Calculated properties

Crystal	Symmetry	System	Theory	Remark	Result
YPd2Si2	I4/mmm	-	RPBE	not checked against measurements	product ρλ of resistivity and mean free path (constant mean free path, along a) 15.3 ×10⁻¹⁶ Ω m²; product ρλ of resistivity and mean free path (constant mean free path, along c) 7.71 ×10⁻¹⁶ Ω m²; product ρλ of resistivity and mean free path (constant mean free path, averaged over directions) 11.5 ×10⁻¹⁶ Ω m²
Pd3In	Pm-3m	r2SCAN structure	LAK	-	product ρλ of resistivity and mean free path (constant mean free path) 10.4 ×10⁻¹⁶ Ω m²
Hf<sub>5</sub>Ge<sub>3</sub>	P6<sub>3</sub>/mcm, no. 193	structure optimized with r2SCAN	r²SCAN+SOC	-	product ρλ of resistivity and mean free path (constant mean free path, along a) 32.7 ×10⁻¹⁶ Ω m²; product ρλ of resistivity and mean free path (constant mean free path, along c) 15.9 ×10⁻¹⁶ Ω m²; product ρλ of resistivity and mean free path (constant mean free path, from the conductivity's mean over directions) 24.2 ×10⁻¹⁶ Ω m²
LaNi<sub>2</sub>Si<sub>2</sub>	I4/mmm, no. 139	structure optimized with r2SCAN	r2SCAN meta-GGA	-	product ρλ of resistivity and mean free path (constant mean free path, along a) 12.1 ×10⁻¹⁶ Ω m²; product ρλ of resistivity and mean free path (constant mean free path, along c) 10.3 ×10⁻¹⁶ Ω m²; product ρλ of resistivity and mean free path (constant mean free path, from the conductivity's mean over directions) 11.4 ×10⁻¹⁶ Ω m²
Lu<sub>2</sub>Ni<sub>2</sub>In	P4/mbm, no. 127	structure optimized with r2SCAN	HSE06 hybrid DFT	-	product ρλ of resistivity and mean free path (constant mean free path, along a) 25.3 ×10⁻¹⁶ Ω m²; product ρλ of resistivity and mean free path (constant mean free path, along c) 13.9 ×10⁻¹⁶ Ω m²; product ρλ of resistivity and mean free path (constant mean free path, from the conductivity's mean over directions) 19.9 ×10⁻¹⁶ Ω m²
Nb<sub>4</sub>CoP	P4/mcc, no. 124	structure optimized with r2SCAN	r2SCAN meta-GGA	-	product ρλ of resistivity and mean free path (constant mean free path, along a) 21.5 ×10⁻¹⁶ Ω m²; product ρλ of resistivity and mean free path (constant mean free path, along c) 17.5 ×10⁻¹⁶ Ω m²; product ρλ of resistivity and mean free path (constant mean free path, from the conductivity's mean over directions) 20.0 ×10⁻¹⁶ Ω m²
fluorite-type zirconium dihydride	-	structure optimized with r2SCAN	LAK	the lattice has imaginary phonons at 295 K in one or more functionals	product ρλ of resistivity and mean free path (constant mean free path) 13.6 ×10⁻¹⁶ Ω m²
Li2Pd3B	P4332	r2SCAN structure	HSE06 hybrid DFT	-	product ρλ of resistivity and mean free path (constant mean free path) 23.8 ×10⁻¹⁶ Ω m²
HfAu<sub>3</sub>	Pmmn, no. 59	r2SCAN-relaxed structure, a < c < b	r²SCAN+SOC	-	product ρλ of resistivity and mean free path (constant mean free path, along a) 17.0 ×10⁻¹⁶ Ω m²; product ρλ of resistivity and mean free path (constant mean free path, along b) 10.1 ×10⁻¹⁶ Ω m²; product ρλ of resistivity and mean free path (constant mean free path, along c) 23.7 ×10⁻¹⁶ Ω m²; product ρλ of resistivity and mean free path (constant mean free path, from the conductivity's mean over directions) 15.0 ×10⁻¹⁶ Ω m²
Hf6NiSb2	P-62m	r2SCAN structure	r²SCAN+SOC	-	product ρλ of resistivity and mean free path (constant mean free path, along a) 107 ×10⁻¹⁶ Ω m²; product ρλ of resistivity and mean free path (constant mean free path, along c) 6.91 ×10⁻¹⁶ Ω m²; product ρλ of resistivity and mean free path (constant mean free path, from the conductivity's mean over directions) 18.4 ×10⁻¹⁶ Ω m²
Li<sub>5</sub>Ni<sub>3</sub>N<sub>3</sub>	P-62m, no. 189	structure optimized with r2SCAN	GGA-PBEsol	-	product ρλ of resistivity and mean free path (constant mean free path, along a) 184 ×10⁻¹⁶ Ω m²; product ρλ of resistivity and mean free path (constant mean free path, along c) 3.99 ×10⁻¹⁶ Ω m²; product ρλ of resistivity and mean free path (constant mean free path, from the conductivity's mean over directions) 11.5 ×10⁻¹⁶ Ω m²
BaSn3	P63/mmc	r2SCAN structure	LAK	-	product ρλ of resistivity and mean free path (constant mean free path, along a) 48.8 ×10⁻¹⁶ Ω m²; product ρλ of resistivity and mean free path (constant mean free path, along c) 8.39 ×10⁻¹⁶ Ω m²; product ρλ of resistivity and mean free path (constant mean free path, from the conductivity's mean over directions) 18.7 ×10⁻¹⁶ Ω m²
Li<sub>4</sub>Ba<sub>3</sub>Sb<sub>4</sub>	Immm, no. 71	r2SCAN-optimized geometry with lattice parameters a < b < c	r²SCAN+SOC	without dispersion, so weakly bound layers or chains may lie too far apart; its Fermi surface is small, so slight doping could change this greatly; it has a gap, or nearly one, in some functional, so may be no metal	product ρλ of resistivity and mean free path (constant mean free path, along a) 323 ×10⁻¹⁶ Ω m²; product ρλ of resistivity and mean free path (constant mean free path, along b) 167 ×10⁻¹⁶ Ω m²; product ρλ of resistivity and mean free path (constant mean free path, along c) 1710 ×10⁻¹⁶ Ω m²; product ρλ of resistivity and mean free path (constant mean free path, from the conductivity's mean over directions) 311 ×10⁻¹⁶ Ω m²
Zr<sub>5</sub>CuSn<sub>3</sub>	P6<sub>3</sub>/mcm, no. 193	structure optimized with r2SCAN	LAK	-	product ρλ of resistivity and mean free path (constant mean free path, along a) 34.9 ×10⁻¹⁶ Ω m²; product ρλ of resistivity and mean free path (constant mean free path, along c) 11.1 ×10⁻¹⁶ Ω m²; product ρλ of resistivity and mean free path (constant mean free path, from the conductivity's mean over directions) 20.4 ×10⁻¹⁶ Ω m²
NbRhP	Pnma, no. 62	r2SCAN-relaxed structure, b < a < c	r²SCAN+SOC	-	product ρλ of resistivity and mean free path (constant mean free path, along a) 18.6 ×10⁻¹⁶ Ω m²; product ρλ of resistivity and mean free path (constant mean free path, along b) 14.0 ×10⁻¹⁶ Ω m²; product ρλ of resistivity and mean free path (constant mean free path, along c) 18.5 ×10⁻¹⁶ Ω m²; product ρλ of resistivity and mean free path (constant mean free path, from the conductivity's mean over directions) 16.7 ×10⁻¹⁶ Ω m²
NbNiB<sub>2</sub>	Pnma, no. 62	r2SCAN-relaxed structure, b < a < c	LAK	-	product ρλ of resistivity and mean free path (constant mean free path, along a) 15.2 ×10⁻¹⁶ Ω m²; product ρλ of resistivity and mean free path (constant mean free path, along b) 21.1 ×10⁻¹⁶ Ω m²; product ρλ of resistivity and mean free path (constant mean free path, along c) 51.3 ×10⁻¹⁶ Ω m²; product ρλ of resistivity and mean free path (constant mean free path, from the conductivity's mean over directions) 22.6 ×10⁻¹⁶ Ω m²